Computed values

Task: estimate the r²SCAN result for GaAlLa2Ca2S8 [Pm] (remark: doubtful: the cell and its end members may not have kept one structure).
Answer: energy of mixing from CaLaAlS4 and CaLaGaS4 in the P21/m structure 0.107 meV/atom